First-principles data

[PET-OMAD-S (machine-learned potential)] ZrTiO4 (zirconium titanate) (I-4m2, tetragonal), +2.4% uniaxial strain along [110]: volume per atom = 13 Å³ per atom
[PBEsol] HfZrMo2O8 (C222): volume per atom = 13 Å³ per atom